Simulation summary

The (11-20) surface of ScAuGe in P6_3mc, hexagonal (6.5-Å-thick slab) was studied in PBEsol (remark: doubtful: it includes the strain energy of another functional's geometry), where its surface energy equals 1.5 J/m².